Calculated properties

DFT (r2SCAN) run on Zr diffusion along the coincidence interface of Mo(001) with TiN(001), commensurate 8:9 interface supercell, rotated 45°, TiN strained -0.7%/-0.7% (remark: this method missed its lab check; an idealized interface) finished: activation energy for migration of the Zr–vacancy pair on Mo sites along [010] = 2.33 eV, activation energy for migration of the Zr–vacancy pair on Mo sites along [1̄00] = 2.33 eV